Computed values

We ran r2SCAN+SOC on the (100) surface of LaRu2SiAs (space group I4mm) (6.3 Å film) (remark: doubtful: it includes the strain energy of another functional's geometry) and found that its surface energy γ is 1.90 J/m^2.